Computed values

Q: What does DFT-PBE give for a C54 TiSi2(100) slab (6.0 Å film)?
A: The avg. NN distance r_NN is 2.495 Å, the separation of the film's two opposite outermost atomic planes is 4.778 Å and the shortest interatomic contact is 2.462 Å.

Task: estimate the PBE+D3(BJ) result for a 2D form of rhombohedral AuGaS2 (R3m) (2 layers).
Answer: avg. NN distance r_NN 2.364 Å, thickness excluding van der Waals radii 9.595 Å and average layer-to-layer distance 6.261 Å

Task: estimate the DFT-PBEsol result for a hexagonal MgZnNF(11-20) slab (P-6m2) (5.3 Å film).
Answer: avg. NN distance r_NN 1.957 Å, separation of the film's two opposite outermost atomic planes 3.815 Å and shortest interatomic contact 1.869 Å

Task: estimate the DFT (LDA) result for a monoclinic GaAlO3(100) slab (11.5 Å film).
Answer: avg. NN distance r_NN 1.829 Å, separation of the film's two opposite outermost atomic planes 9.746 Å and shortest interatomic contact 1.799 Å

Task: estimate the DFT (r2SCAN) result for a cubic MgIr2Si(110) slab (Fm-3m) (8.4 Å film).
Answer: avg. NN distance r_NN 2.527 Å, separation of the film's two opposite outermost atomic planes 7.434 Å and shortest interatomic contact 2.469 Å

Task: estimate the DFT-PBEsol result for a stage-1 LiC6(10-10) slab (3.7 Å film).
Answer: avg. NN distance r_NN 1.465 Å, separation of the film's two opposite outermost atomic planes 2.350 Å and shortest interatomic contact 1.287 Å

Q: What does DFT-PBEsol give for a rhombohedral Ta2WCo9(0001) slab (R-3m) (12.3 Å film)?
A: The avg. NN distance r_NN is 2.451 Å, the separation of the film's two opposite outermost atomic planes is 10.22 Å and the shortest interatomic contact is 2.404 Å.

Task: estimate the r²SCAN+D3(BJ) result for a 2D form of orthorhombic GaTeCl (Pnnm) (2 layers).
Answer: avg. NN distance r_NN 2.330 Å, thickness excluding van der Waals radii 12.46 Å and average layer-to-layer distance 7.257 Å

Q: What does DFT-PBEsol give for a (001)-cut slab of YbSi (about 8 Å thick, with Sb for the outermost Si)?
A: The avg. NN distance r_NN is 2.782 Å, the thickness excluding van der Waals radii is 6.265 Å and the d_NN between a substituted site and the rest of the film is 2.646 Å.

Q: What does PBE+D3(BJ) give for a 2D form of rhombohedral BiSbSeTe2 (R3m) (3 layers)?
A: The avg. NN distance r_NN is 3.014 Å, the thickness excluding van der Waals radii is 26.90 Å and the average layer-to-layer distance is 9.879 Å.

Task: estimate the DFT (LDA) result for the (110) surface of MoGeSi (I4mm) (9.1 Å film).
Answer: avg. NN distance r_NN 2.542 Å, separation of the film's two opposite outermost atomic planes 7.058 Å and shortest interatomic contact 2.491 Å

Task: estimate the DFT-PBEsol result for a (110)-cut slab of CaLaCd2 (about 11 Å thick, with Y for the outermost Ca).
Answer: avg. NN distance r_NN 3.210 Å, thickness excluding van der Waals radii 8.125 Å and d_NN between a substituted site and the rest of the film 3.134 Å

Task: estimate the DFT-PBE result for a rhombohedral CoAgAs4(11-20) slab (R-3m) (4.2 Å film).
Answer: avg. NN distance r_NN 2.403 Å, separation of the film's two opposite outermost atomic planes 2.518 Å and shortest interatomic contact 2.327 Å

Q: What does DFT-PBEsol give for an orthorhombic ordered NiGe0.5Si0.5(100) slab (Pmn21) (6.7 Å film)?
A: The avg. NN distance r_NN is 2.273 Å, the separation of the film's two opposite outermost atomic planes is 5.128 Å and the shortest interatomic contact is 2.226 Å.

Q: What does DFT-PBEsol give for a (111)-cut slab of YIn3 (about 10 Å thick, with Tl for the outermost In)?
A: The avg. NN distance r_NN is 3.173 Å, the thickness excluding van der Waals radii is 8.409 Å and the d_NN between a substituted site and the rest of the film is 3.234 Å.

Task: estimate the DFT-PBE result for a trigonal TiMoC(11-20) slab (P3m1) (7.5 Å film).
Answer: avg. NN distance r_NN 2.055 Å, separation of the film's two opposite outermost atomic planes 5.974 Å and shortest interatomic contact 1.989 Å

Q: What does DFT-PBEsol give for a monoclinic Na2ZnSnO4(010) slab (C2/m) (7.9 Å film)?
A: The avg. NN distance r_NN is 2.084 Å, the separation of the film's two opposite outermost atomic planes is 6.693 Å and the shortest interatomic contact is 1.925 Å.

Q: What does rev-vdW-DF2 give for a sheet of Ge2SSe (Pmc21) (3 layers)?
A: The avg. NN distance r_NN is 2.485 Å, the thickness excluding van der Waals radii is 13.40 Å and the average layer-to-layer distance is 5.386 Å.

Q: What does DFT-PBEsol give for a Heusler MnNi2Sn(110) slab (4.2 Å film)?
A: The avg. NN distance r_NN is 2.477 Å, the separation of the film's two opposite outermost atomic planes is 2.627 Å and the shortest interatomic contact is 2.434 Å.

Task: estimate the DFT-PBEsol result for a (10-10)-cut slab of GaP (about 10 Å thick, with As for the outermost P).
Answer: avg. NN distance r_NN 2.346 Å, thickness excluding van der Waals radii 8.517 Å and d_NN between a substituted site and the rest of the film 2.350 Å

Task: estimate the DFT-PBE result for the (11-20) surface of PdNiGe (P3m1) (8.1 Å film).
Answer: avg. NN distance r_NN 2.421 Å, separation of the film's two opposite outermost atomic planes 7.058 Å and shortest interatomic contact 2.316 Å

Q: What does DFT-PBEsol give for a monoclinic TaNbO5(010) slab (Cm) (7.7 Å film)?
A: The avg. NN distance r_NN is 1.868 Å, the separation of the film's two opposite outermost atomic planes is 6.263 Å and the shortest interatomic contact is 1.834 Å.

Task: estimate the DFT-PBE result for the (110) surface of B2 NiAl (Pm-3m) (10.2 Å film).
Answer: avg. NN distance r_NN 2.470 Å, separation of the film's two opposite outermost atomic planes 8.349 Å and shortest interatomic contact 2.424 Å

Q: What does PBE+D3(BJ) give for a 2D form of 3R-NbSe2 (2 layers)?
A: The avg. NN distance r_NN is 2.594 Å, the thickness excluding van der Waals radii is 9.615 Å and the average layer-to-layer distance is 6.244 Å.